When Cs2KTa(O2)4 [#121] is calculated with r2SCAN meta-GGA, the clamped-ion permittivity ε∞ computed with the r2SCAN functional is 2.69. We ran Meep, on r2SCAN with the gap of HSE06 on CdAsP [I212121] and found that its WGP extinction ratio at λ = 193 nm is 19.5 dB and its wire grid polariser transmission at 193 nm is 31 %. We ran r2SCAN meta-GGA on ScGeSi [Cmcm] and found that its mass per unit volume is 4.56 g/cm³, its decomposition energy (negative if stable) is 51 meV/atom, its atomization energy per atom is 4.74 eV per atom and its DOS at EF is 0.34 per eV per atom. We ran r2SCAN meta-GGA on SrAgAs [#194] and found that its net magnetic moment μ is 0.00 μB/atom. We ran r2SCANh on NaGaTe2 [#140] and found that its theoretical VBM–CBM gap is 1.05 eV. When monoclinic AlNbO4 [C2/m] is calculated with r2SCAN meta-GGA, the clamped-ion permittivity ε∞ computed with the r2SCAN functional is 3.90. When In4GeSb2Te [#121] is calculated with HSE06 hybrid DFT, the theoretical VBM–CBM gap is 0.38 eV. When Ce3VO6 [R-3] is calculated with Boltzmann equation in r2SCAN, the relative coherence contribution to the lattice thermal conductivity at 300 K (BTE, r2SCAN) is 5.67 % and the average frequency-normalised phonon broadening at 300 K at the r2SCAN level is 1.7 %. We ran r2SCAN meta-GGA on NaInCl3 [#146] and found that its enthalpy of formation is -1.58 eV per atom. When HfZrMo2 [Fm-3m] is calculated with r2SCAN, from the Fermi surface, the mean plasma energy ħω_p is 7.90 eV. When Rb2SiS3 [#12] is calculated with r2SCAN+rVV10, the mass per unit volume is 2.82 g/cm³, the decomposition energy (negative if stable) is -40 meV/atom and the atomization energy per atom is 3.94 eV per atom. We ran r2SCAN+rVV10 on YB [#166] and found that its spin polarization of the current (negative for minority spin) is 0.00 %, its root-mean-square band velocity at EF is 3.48 10⁵ m/s, its lowest Drude plasma frequency in any crystal direction is 3.30 eV, its ρλ is 11.8 10⁻¹⁶ Ω m², its ρ0λ along the optimal transport axis is 9.9 10⁻¹⁶ Ω m² and its ρλ figure of merit along the least favorable axis is 19.0 10⁻¹⁶ Ω m². When the (121) surface of Sc3Ni4Ge4 [Immm] (no spin) is calculated with r2SCAN meta-GGA, the surface formation energy is 1.46 J/m². When Pb2Y2O7 [#227] is calculated with r2SCAN meta-GGA, the BTE-calculated LTC along the a axis at 300 K using r2SCAN is 4.62 W/mK, the κph(300 K) parallel to b from the Peierls–Boltzmann equation at the r²SCAN level is 4.62 W/mK, the κL,c(300 K) from DFT (r2SCAN) + phonon BTE is 4.62 W/mK, the phonon mean-free-path at a normalised accumulated thermal conductivity of 0.5 at 300 K (Peierls–Boltzmann equation, r²SCAN) is 84.1 nm, the isotopically pure average lattice thermal conductivity at 300 K (r2SCAN, BTE) is 4.63 W/mK and the 4-phonon to total scattering rate ratio for heat-carrying modes (phonon BTE, r2SCAN, 300 K) is 8.0 %. We ran phonons at Γ and the response to a field (r2SCAN) on S4N2 [P42nm] and found that its static dielectric constant used in AMSET is 4.1 and its effective polar-mode energy Epo is 23 meV. When Ca2Ni3Si5 [Ibam] is calculated with r2SCAN meta-GGA, the atomic volume is 15.1 Å3/atom.